HSE06 run on monoclinic ZrO2 in P2_1/c, no. 14, Cu_Zr defect, charge 0, spin 1/2, about C1 symmetry, nucleus: Zr with 7 O at 2.05 to 2.28 Å, 2.11 Å from the atom with the most spin (remark: hardly checked against measurements for such a metal; the isotropic part lacks core polarization) finished: ⁹¹Zr anisotropic hyperfine coupling constant b (A∥ = a + 2b) = 0.59 MHz
DD-PBE0 on HSE06 geometries run on HfZrO4 in Pc, vacancy of Hf, polar orthorhombic phase, Hf and Zr in alternate (001) planes, charge -3, spin 1/2, about C1 symmetry, nucleus: Zr with 7 O at 2.03 to 2.31 Å, 4.14 Å from the atom with the most spin (remark: this charge is never the stable one; the isotropic part lacks core polarization) finished: ⁹¹Zr anisotropic hyperfine coupling constant b (A∥ = a + 2b) = -3.45 MHz